La6IrO12 (R-3), +0.8% uniaxial strain along [0001] by HSE06 → calculated electronic band gap 2.28 eV
monoclinic NaSr₂LaSe₄ (P2/m), -1.5% isotropic strain within the (001) plane by PET-OMAD-S (machine-learned potential) → E(ε) − E(0) 2.529 meV atom⁻¹, average in-plane stress (tensile positive) -0.977 GPa
LuTeCl (P4/nmm), on the lattice of CeTeCl by GGA-PBEsol (remark: without LO-TO splitting) → highest-frequency Γ mode without LO–TO splitting 239 cm⁻¹
FeB-type HfSi, +0.5% isotropic strain within the (100) plane by r²SCAN → d_max from Si to its first coordination shell 2.876 Å, strain perpendicular to the (100) plane -0.395 %